Calculations on a Ge dangling bond (backed by two O and one Ge) with P in place of the Ge near the interface of GeO2 on Ge(001) (model 2) (1.2 Å into the amorphous GeO2 from interface 1) with HISS (remark: one site in one model; a metastable level in HSE06; the defect moves or rebonds away from this site; its depth differs with its charge; the same calculation in HSE06 missed its lab check) yield a +2/+1 CTL with respect to the VBM of Ge of 0.53 eV.
With transition-state theory with Eckart tunneling on ωB97M-V//ωB97X-D3(BJ) (ωB97X-V for some structures), we obtain for the gas-phase formation of WH(CH3)5 and BH2CH3 from W(CH3)6 and BH3 via ligand exchange (remark: not checked against measurements; overstated, as the saddle lies below the reactants) a log10 per-collision reaction probability (HPL, 100 °C) of -3.7, a log10 per-collision reaction probability (HPL, 200 °C) of -3.8, a log10 per-collision reaction probability (HPL, 300 °C) of -3.8 and a log10 per-collision reaction probability (HPL, 400 °C) of -3.8.
With r2SCAN+rVV10, we obtain for a single Zn adatom on bare RuAl(110) (remark: this method missed its lab check on barriers; the program warned about an electronic state; the slab's magnetism may be an artefact) a lowest hopping diffusion barrier of 0.407 eV and an activation energy for adatom hopping in the second easiest direction of 0.599 eV.
With TASK, we obtain for In substituting for Hf near the a-HfO2/a-InGa3Zn2O8 interface (at a depth of 5.7 Å in amorphous HfO2 from interface 2, 7-fold coordinated by O) (remark: one site in one model; one charge is only metastable; the glass itself may hold the carrier; includes a wider rearrangement of the stack; involves a charge at which the stack's own anions bond to each other; not converged with the cell's size; the same calculation in HSE06 missed its lab check) a +1/-1 CTL referenced to the VBM of amorphous InGa3Zn2O8 of -0.11 eV.